CoPt₃(1 1 0) slab [P4/mmm], 3.8 Å thick film
functional: PBEsol
surface energy per unit area: 2.42 J/m^2

MgLaYAl(1 1 0) slab [F4̄3m], 5.3 Å thick film
functional: r²SCAN
avg. NN distance r_NN: 3.172 angstrom
z_max − z_min of the slab's atomic positions: 3.517 angstrom
shortest interatomic contact: 3.100 angstrom